Calculated properties

Calculations on an O atom (bonded to 1 In, 1 Ga and 2 Zn at 1.88 to 2.14 Å) in InGaZnO4 (amorphous) (non-defective cell, melt-quench realization 6) with r2SCAN (remark: such values missed their lab check; a learned potential made the glass) yield a quadrupole coupling C_Q of ¹⁷O of 2.22 MHz and a field-gradient asymmetry η of 0.85.